First-principles data

Task: estimate the rev-vdW-DF2 result for the reaction Ir(acac)(CO)* → Ir(acac)* + CO* on Ir(211) (acac: acetylacetonate) (remark: this method puts whole depositions too far uphill).
Answer: energy of reaction with all species adsorbed separately -0.35 eV

Task: estimate the r²SCAN result for a Ga atom (bonded to 4 O; 3.01 Å from the defect) at an O vacancy holding one H (charge +1; as H on metal; the missing O was bonded to 1 Ga and 2 Zn; nearest metals Ga at 1.9 Å, Zn at 2.1 Å, Zn at 2.2 Å, Zn at 3.0 Å and Ga at 3.0 Å) in a-InGaZnO4 (low density, 5.24 g/cc) (remark: such values missed their lab check; a learned potential made the glass; includes a lasting rearrangement of the glass; the sign means little, as η is near 1).
Answer: nuclear quadrupole coupling constant C_Q of ⁷¹Ga 14.9 MHz and quadrupolar asymmetry parameter ηQ 0.98

Task: estimate the DD-PBE0 result for the O-site N dopant in amorphous InGaZnO (In/Ga/Zn = 4/2/3) (threefold O site in the pristine host, with Ga at 1.85 Å and In at 2.09 and 2.14 Å) (remark: a learned potential made the glass; not checked against measurements, and a related check on crystals missed; a single hole may be bound too weakly; one site in one model; includes a lasting rearrangement of the glass).
Answer: Ec − ε(0/-) 0.71 eV and ε(0/-) − Ev 2.35 eV

Q: What does PBEsol (partly with r²SCAN force constants) + T-matrix and Boltzmann transport give for C_{B} in zinc-blende BP (charge state +1, free-carrier scattering neglected, defect concentration 1 × 10²⁰ cm⁻³) (remark: the same calculation in r2SCAN missed its lab check on dopants that give free carriers)?
A: The avg. phonon-defect scattering rate (ΔM only, f = 1.5 THz) is 5.7e-05 ns⁻¹, the avg. phonon-defect scattering rate (ΔM only, f = 2 THz) is 0.00018 ns⁻¹, the avg. phonon-defect scattering rate (ΔM only, f = 3 THz) is 0.00098 ns⁻¹, the avg. phonon-defect scattering rate (ΔM only, f = 4 THz) is 0.0034 ns⁻¹, the avg. phonon-defect scattering rate (ΔM only, f = 6 THz) is 0.029 ns⁻¹ and the avg. phonon-defect scattering rate (ΔM only, f = 8 THz) is 0.10 ns⁻¹.

Q: What does rev-vdW-DF2 give for free-standing puckered SnS ML with Ga at one Sn site (remark: not checked against measurements)?
A: The neutral defect formation energy (solid gallium and α-tin references) is 0.64 eV.

Q: What does vdW-DF2 give for pyridine adsorbed on bare θ-TaN(0001), ending in Ta (coverage 1.12 per nm², intact) (remark: the same calculation in r2SCAN+rVV10 missed its lab check; the surface is metastable, as it has a lower form)?
A: The adsorption energy (negative if bound) is -1.29 eV.

Task: estimate the LAK result for D022 NbNi3 (r2SCAN lattice parameters and atomic positions).
Answer: ballistic-limit conductance per cross-sectional area, current crossing the (001) plane 0.498 ×10¹⁵ S/m², ballistic-limit conductance per cross-sectional area, current crossing the (100) plane 0.562 ×10¹⁵ S/m², ballistic-limit conductance per cross-sectional area, current crossing the (110) plane 0.614 ×10¹⁵ S/m², ballistic-limit conductance per cross-sectional area, current crossing the (101) plane 0.551 ×10¹⁵ S/m² and ballistic-limit conductance per cross-sectional area, current crossing the (111) plane 0.599 ×10¹⁵ S/m²

Task: estimate the optB88-vdW//rev-vdW-DF2 result for the surface step MoCl2* + H* ⟶ MoCl* + HCl* on Mo5Si3(110) terminated by Si (remark: this method puts whole depositions too far uphill).
Answer: energy of reaction with all species adsorbed separately 2.11 eV

Q: What does r²SCAN+rVV10 give for polar orthorhombic (Pca21) Hf0.5Zr0.5O2 with Mg on 3.12% of the cation sites and compensating vacancies on 1.56% of the O sites (ε = -1% (biaxial), (001) film, Zr16Hf15MgO63 SQS supercell, uniform P reversal, oxygen moving across the cation planes via a Pbcm structure) (remark: not checked against measurements)?
A: The polarisation switching barrier is 142.4 meV per formula unit, the end-point energy difference of the switching path (final minus initial) at fixed dopant arrangement is 0.7 meV per formula unit and the half of the polarisation reversal 2P_s along the c-axis is 65.6 μC cm⁻².

Task: estimate the ωB97M(2) with measured sublimation enthalpies result for the reaction Mo((CH3)3CN)2(N(CH3)2)2(g) + 4 O2(g) → Mo(s) + 2 CH3C(CH2)CH3(g) + 4 CO2(g) + 7 H2(g) + 2 N2(g) (remark: the same calculation in ωB97M-V missed its lab check).
Answer: ΔH_298K for the reaction -15.03 eV

Q: What does r²SCAN+rVV10 give for a vacancy of Sn in free-standing monolayer SnSe (puckered)?
A: The favoured charge state q for EF in the middle of the gap is -2 e.

Q: What does r²SCAN + a Boltzmann size-effect model give for ScRu3C (Pm-3m) ((111)-oriented single crystal, current in the (111) plane at 90° to [10-1], completely diffuse boundary scattering at the surfaces) (remark: not checked against measurements; its bulk resistivity comes from a calculation that missed its lab check)?
A: The resistivity at 295 K for a film thickness of 5 nm is 25.1 uOhm cm, the resistivity at 295 K for a film thickness of 10 nm is 19.1 uOhm cm and the resistivity at 295 K for a film thickness of 20 nm is 16.0 uOhm cm.

Task: estimate the r²SCAN on HSE06 geometries result for a vacancy of N in β-Si3N4 (P63/m) (charge -2, spin 1/2, on the N site with 3 Si at a mean 1.74 Å, about Cs symmetry, nucleus: Si with 3 N at 1.83 to 1.91 Å and 2 Si at 2.47 Å, with the most spin).
Answer: spin-up minus spin-down electron count in the atom's Voronoi cell 0.240 electrons

Q: What does r²SCAN+rVV10//rev-vdW-DF2 give for the reaction TaF5* + SiI3* → TaF4* + SiFI3* on the Si-terminated TaSi2(10-12) surface (remark: the same calculation in rev-vdW-DF2 missed its lab check; further bonds break past the saddle)?
A: The ETS − EIS, with the reactants adsorbed separately as the initial state is 0.62 eV.

Q: What does r²SCAN ΔSCF on r²SCAN+rVV10 geometries give for an O atom (in C9H17HfN2O3; bonded to 2 O) of the adsorbed product of the step O-Hf(C5H5)(NMe2)2* + O3 → O-Hf(C5H5)(NMe2)(NMeCH2-OOOH)* (earlier: HfCp(NMe2)3 binds at O-H and loses NMe2 as HNMe2) on α-cristobalite SiO2(101) with 4.9 single silanols per nm² (coverage 0.61 per nm²) (remark: its lab check passed, but had no case like this; the product may have lower forms; less sure, as electrons probably drifted into a level that the hole pulls down)?
A: The O 1s binding energy (referenced to the vacuum level of the adsorbate-free surface, calibrated to one measured line) is 540.70 eV, the oxygen 1s core-electron binding energy shift (ΔCEBE) from the same level in the substrate is 2.73 eV and the final-state contribution to the O 1s core-level shift relative to the substrate peak is -0.45 eV.

Q: What does DD-r²SCAN give for Ni_{Zn} in ZnSe (spin magnetic moments of 2 and 1 μB in charge states 0 and -1, respectively)?
A: The ΔQ (0/-1) is 2.28 amu^½ Å and the ΔR_max between charge states 0 and -1 is 0.10 Å.

Task: estimate the HSE06 result for Cr on Se's site in free-standing monolayer 2H-WSe2 (remark: may be a broken-symmetry spin state; such sites, shapes and spins missed their lab check).
Answer: net spin polarization N_↑ − N_↓ in the 0 charge state 4 Bohr magnetons and net spin polarization N_↑ − N_↓ in the -1 charge state 3 Bohr magnetons

Q: What does HSE06-D3(BJ)//r²SCAN+rVV10 with a ωB97M-V cluster correction give for the etch step (*Si)3Si• + SF4(g) → (*Si)3SiF + SF3(g) (the dangling bond taking F from SF4) on Si(111) with one F on each top Si atom (cell area 1.15 nm²) (remark: r2SCAN+rVV10 missed its lab check on barriers; semilocal DFT tends to lower or remove radicals' barriers)?
A: The activation energy Ea, referenced to the adsorbed state is 0.32 eV, the transition-state energy relative to the separated reactants is 0.02 eV, the reverse activation barrier relative to the adsorbed products is 1.78 eV and the overall energy barrier, desorption included (largest energy rise from any state to any later state) is 0.32 eV.

Task: estimate the LAK on r²SCAN geometries result for an O atom (bonded to 2 In and 2 Ga at 1.90 to 2.33 Å) in a-In–Ga–Zn–O with cation ratio In:Ga:Zn = 4:1:1 (defect-free, melt-quenched sample 4) (remark: such values missed their lab check; a learned potential made the glass).
Answer: oxygen-17 quadrupolar coupling C_Q -2.30 MHz

Q: What does B2GP-PLYP-D3(BJ)//ωB97X-D3(BJ) give for the gas-phase dissociative ionization e⁻ + ZnMeEt → ZnEt + CH3⁺ + 2 e⁻ (remark: not checked against measurements)?
A: The thermochemical threshold Eth(0 K) is 12.78 eV.

Task: estimate the r²SCAN-D4//ωB97X-D3(BJ) result for the gas-phase dissociation Cu(acac)(NH3) → Cu(acac) + NH3 (acac: acetylacetonato) (remark: not checked against measurements).
Answer: bond dissociation energy (BDE) at 0 K 1.32 eV

Task: estimate the HSE06 on r²SCAN geometries result for a Zn atom (bonded to 3 O and 1 H; to 4 O without the defect; 1.78 Å from the defect) at an O vacancy holding one H (charge +1; as H on metal; the missing O was bonded to 1 In, 1 Ga and 2 Zn; nearest metals Ga at 1.9 Å, Zn at 2.0 Å, Zn at 2.4 Å, In at 2.8 Å and Zn at 3.6 Å) in amorphous In-Ga-Zn oxide (In:Ga:Zn = 1:3:6) (remark: such values missed their lab check; a learned potential made the glass).
Answer: ⁶⁷Zn quadrupolar coupling constant C_Q -24.8 MHz

Task: estimate the optB88-vdW//rev-vdW-DF2 result for the dissociation of adsorbed SiH into adsorbed H and Si on Ru(0001) with 11.8 preadsorbed F atoms per nm² (A = 1.02 nm²) (remark: not checked against measurements; an adsorbed state may be short-lived).
Answer: energy of reaction with all species adsorbed separately 0.39 eV

Task: estimate the HSE06 result for B on Ga's site next to interstitial N in wurtzite GaN (P63mc) (charge 0, spin 1/2, about Cs symmetry, nucleus: N with 1 N at 1.35 Å and 3 Ga at 1.94 to 2.01 Å, 1.35 Å from the atom with the most spin).
Answer: ¹⁴N Fermi contact hyperfine constant 6.52 MHz, dipolar hyperfine coupling T of ¹⁴N (A∥ = A_iso + 2T) 12.4 MHz, CQ(¹⁴N) -2.80 MHz, electric field gradient asymmetry parameter 0.85, spin-up minus spin-down electron count in the atom's Voronoi cell 0.225 electrons and integrated s spin density inside the atomic PAW sphere 0.005 electrons